{"compound": "monoclinic HfO2", "space_group": "P21/c", "system": "Ir on Hf's site", "method": "HSE06", "distance from the Ir atom to its nearest neighbour, O (charge 0) [Å]": 1.94, "displacement of the Ir atom from the lattice site (charge 0) [Å]": 0.22, "distance from the Ir atom to its nearest neighbour, O (charge -1) [Å]": 1.99, "displacement of the Ir atom from the lattice site (charge -1) [Å]": 0.29, "distance from the Ir atom to its nearest neighbour, O (charge -3) [Å]": 1.99, "displacement of the Ir atom from the lattice site (charge -3) [Å]": 0.93}
{"compound": "alpha-aluminum oxide", "space_group": "R-3c, no. 167", "system": "Ir substitutional on Al", "method": "DD-RSH-CAM", "remark": "this charge state isn't settled", "distance from the Ir atom to its nearest neighbour, O (charge +3) [Å]": 1.84, "displacement of the Ir atom from the lattice site (charge +3) [Å]": 0.08, "distance from the Ir atom to its nearest neighbour, O (charge +2) [Å]": 1.86, "displacement of the Ir atom from the lattice site (charge +2) [Å]": 0.08, "distance from the Ir atom to its nearest neighbour, O (charge +1) [Å]": 1.96, "displacement of the Ir atom from the lattice site (charge +1) [Å]": 0.07}
{"compound": "β-Ga2O3", "space_group": "C2/m", "system": "Ir on Ga's site, on the 4i site with 6 O neighbours at a mean 2.00 Å", "method": "DD-RSH-CAM", "distance from the Ir atom to its nearest neighbour, O (charge 0) [Å]": 2.03, "displacement of the Ir atom from the lattice site (charge 0) [Å]": 0.07}
{"compound": "α-quartz SiO2", "space_group": "P3221", "system": "Ir on Si's site", "method": "HSE06", "distance from the Ir atom to its nearest neighbour, O (charge +2) [Å]": 1.78, "displacement of the Ir atom from the lattice site (charge +2) [Å]": 0.07, "distance from the Ir atom to its nearest neighbour, O (charge +1) [Å]": 1.78, "displacement of the Ir atom from the lattice site (charge +1) [Å]": 0.21, "distance from the Ir atom to its nearest neighbour, O (charge 0) [Å]": 1.89, "displacement of the Ir atom from the lattice site (charge 0) [Å]": 0.01}